Within DFT-r2SCAN, the hcp Ru (10-11)[1-210] symmetrical tilt grain boundary containing Ti (solute coverage 1.52 atoms/nm²) (remark: this method missed its lab check) is found to have a lowest segregation energy E_seg,min with respect to the most stable solute site in bulk Ru (negative if bound) of -0.25 eV.